With r2SCAN+rVV10, we obtain for O2 adsorbed on bare Ge(111), with adatoms and rest atoms (2×2) (coverage 0.60 per nm², intact) (remark: this method missed its lab check; at best metastable, as a reacted form is lower in r2SCAN+rVV10; a bond of the surface opens) an adsorption energy, defined as E(adsorbate/surface) − E(surface) − E(free adsorbate) of -0.80 eV.